Computed values

Within EAM (force field), orthorhombic Ag₄Cu₃Pd₃ (space group Cmmm, orthorhombic) (remark: doubtful: the cell and its end members may not have kept one structure) is found to have an energy of mixing from Ag2Cu3 and Ag2Pd3 in the I4/mmm structure of -4.617 meV/atom.

Within GGA-PBEsol, cubic Cs₂NaTiF₆ (space group Fm3̄m, cubic) is found to have a density of states within about 0.2 eV of the Fermi level of 0.820 states/eV per atom, a spin polarisation near the Fermi level of 100 % and a largest spin moment on one atom of 0.765 μB.